DFT results

We ran BEEF-vdW on substitutional W on the vanadium site in V₂Pd₉Al (#123) (1-in-8 replacement) and found that its density of states within about 0.4 eV of the Fermi energy is 0.771 states/eV per atom, its spin polarization near EF is 55.94 %, its cell spin magnetic moment is 7.822 μ_B and its maximum spin magnetic moment on a single atom is 1.349 μ_B. When PbHgSn₂Se₄ (#66) is calculated with TASK, the computed band gap is 0.00 eV. When MgRhCoSi (#216) is calculated with MACE-MPA-0 (machine-learned potential), the ΔEf is -0.51 eV per atom. When substitutional Ba on the La site in La₂Ag₃CuAl₄ (#21) (1-in-6 replacement) is calculated with r2SCAN+SOC, the density of states within about 0.4 eV of the Fermi energy is 0.564 states/eV per atom. When Fe₂Co₂Pd₃Ni (#10) is calculated with BEEF-vdW, the density of states within about 0.4 eV of the Fermi energy is 0.924 states/eV per atom, the spin polarization near EF is -69.91 % and the maximum spin magnetic moment on a single atom is 2.890 μ_B. When RuCo₄Al₄Si (#38) is calculated with PBEsol+DMFT, the computed band gap is 0.00 eV. When rhodium diantimonide (#14) is calculated with HSE06 hybrid DFT (remark: doubtful: it includes the strain energy of another functional's geometry), the ΔEf is -0.67 eV per atom. We ran r2SCAN+D3(BJ) on a neutral Se antisite on the Pt site (site 1 of 5) in Pt₅S₄Se₃Te₃ (#156) (45-site supercell) and found that its mean outward relaxation of the nearest neighbours around the defect is 0.141 Å and its maximum host-atom displacement Δr_max is 0.211 Å. We ran r2SCAN meta-GGA on a neutral Sb vacancy (site 1 of 2) in BaSb (P-62m) (36-atom cell) and found that its computed largest energy gap near the Fermi level is 0.471 eV and its computed occupied-unoccupied gap is 0.000 eV. When a neutral native W interstitial in TaWMoP₃ (#146) (24 atoms per supercell, pure elements as reference) is calculated with HSE06 hybrid DFT (remark: doubtful: it includes the strain energy of another functional's geometry), the E_f is 7.98 eV. We ran DFT-LDA on a (0 0 1) slab of KNaZnSe₂ (#15) (8.1 Å thick) and found that its electron affinity χ is 2.66 eV. When Zr₃Ru₂NiGa₃ (#189) is calculated with PET-OMat-S (machine-learned potential), the C44 is 73.61 GPa, the Voigt-Reuss-Hill Poisson ratio ν_VRH is 0.328, the polycrystalline P-wave velocity is 5.147 km s⁻¹, the polycrystalline shear wave velocity is 2.607 km s⁻¹ and the elastic Debye temperature θD is 340.2 K. When a (0 0 1) slab of KInS (#63) (12.0 Å thick) is calculated with HSE06 hybrid DFT, the valence band maximum below the vacuum level is 3.88 eV. When substitutional Ca on the La site in La₂Rh₃AuSb₄ (#21) (1-in-6 replacement) is calculated with r2SCAN+SOC, the density of states within about 0.4 eV of the Fermi energy is 0.480 states/eV per atom. We ran DFT (PBEsol) on a (0 0 1) slab of SrHN (#63) (10.8 Å thick) and found that its valence band maximum below the vacuum level is 2.67 eV. When the (11-20) surface of MgTi2C (P63/mmc) (7.7 Å film) is calculated with r2SCAN meta-GGA, the electron work function is 3.46 eV. When HfNbTi₂O₈ (#65) is calculated with HISS, the computed band gap is 0.00 eV. When a neutral In-site vacancy (site 3 of 6) in a sheet of In₆Ga₂TeSe₇ (32 atoms per supercell, pure elements as reference) is calculated with MS1 (remark: doubtful: it includes the strain energy of another functional's geometry), the E_f is 2.28 eV. When a neutral Co-on-Ir antisite (site 1 of 2) in Ti2Ir2CoCuAl2 (P-4m2) (32-atom cell) is calculated with r2SCAN meta-GGA, the mean outward relaxation of the nearest neighbours around the defect is -0.048 Å and the maximum host-atom displacement Δr_max is 0.048 Å. We ran HSE06 hybrid DFT on CdZn₂S₂Se (#160) and found that its a is 3.980 Å, its c-axis length is 29.82 Å, its mass density is 4.702 g/cm^3, its average distance from each atom to its closest neighbor is 2.416 Å and its separation of the closest pair of atoms is 2.348 Å. When substitutional Sn on the Pb site (site 1 of 2) in SrCaPb₂Te₄ (#10) (1-in-8 replacement) is calculated with r2SCAN+rVV10, the substitutional energy is 0.58 eV. When a neutral Pt-site vacancy in MgPt₂Pd₈ (#2) (33 atoms per supercell, pure elements as reference) is calculated with r2SCAN meta-GGA, the E_f is 1.39 eV. We ran DFT (PBEsol) on the (11-20) surface of ScInN2 (P3m1) (3.6 Å film) and found that its valence band maximum below the vacuum level is 4.51 eV. We ran N12 on a neutral Ag vacancy (6-fold site) in SrAg5 (F-43m) (24-atom cell) and found that its density of states within about 0.4 eV of the Fermi energy is 0.375 states/eV per atom.